crystal & symmetry & case & method & remark & result \\
\hline
Tb$_{3}$AlS$_{6}$ & #36 & - & r2SCAN+rVV10 & - & crystal density 5.10 g/cm3; formation energy with respect to competing phases 4 meV/atom \\
Al8SiO14 & Cm & - & r2SCAN & - & crystal density 3.53 g/cm3; formation energy with respect to competing phases 64 meV/atom; cohesive energy 6.39 eV per atom \\
Sc$_{3}$AsTe$_{3}$ & #11 & temperature: 300 & Boltzmann equation in PET-MAD, on a structure that the potential relaxed and DFT didn't & without scattering by electrons & κ$_{lat}$ along the b axis at 300 K from the phonon Boltzmann equation with a machine-learned potential 5.18 W m-1 K-1; c-axis phonon thermal conductivity κ$_{ph}$ at T = 300 K (Boltzmann transport equation, MLFF) 3.28 W m-1 K-1 \\
BiSbS$_{3}$(201) slab & #62 & - & r2SCAN+rVV10 & - & γ$_{surf}$ 0.3 J/m² \\
Hg$_{2}$ZnS$_{3}$ & #36 & temperature: 300, mass of: Hg, mass: 65.4 & Boltzmann equation in r2SCAN, with Hg's mass set to 65.4 & - & share of κ$_{lat}$ due to interband phonon tunnelling at 300 K (r2SCAN, Boltzmann equation, mass substitution on one element) 11.74 %; relative weight of four-phonon processes in the scattering of heat-conducting phonons at 300 K after changing the mass of one atomic species (r2SCAN Boltzmann transport) 37.8 %; phonon mean free path at 50% cumulative lattice thermal conductivity at 300 K (BTE, r2SCAN, one element's mass changed) 21.0 nm; κ$_{L}$ along a at 300 K (BTE, r2SCAN, one element's mass modified) 1.58 W m-1 K-1; phonon thermal conductivity along the b axis at T = 300 K from r²SCAN Boltzmann transport calculations with the mass of one atomic species modified 1.59 W m-1 K-1; c-axis lattice thermal conductivity at 300 K from the Boltzmann transport equation in r2SCAN with the atomic mass of one element altered 1.73 W m-1 K-1 \\
Cd2SiO4 & R-3 & - & HSE06 & - & calculated band gap 3.4 eV \\
Ca4SbBr5 & Cmmm & wavelength: 355, thickness: 2000, diameter: 80, bias: 5, gap: HSE06, bands: semilocal & a photodiode's simulation (drift-diffusion, with HSE06's gap and AMSET on r2SCAN's bands) & - & bandwidth (BW) as a photodiode 1.05 GHz; quantum efficiency at a wavelength of 355 nm 100 %; bandwidth-efficiency product 1.05 GHz; saturation current density J$_{sat}$ 65.0 A/cm² \\
BaCa2Ge4 & Immm & - & r2SCAN & - & crystal density 4.60 g/cm3; formation energy with respect to competing phases 41 meV/atom; cohesive energy 3.77 eV per atom; total DOS at the Fermi energy 0.38 per eV per atom \\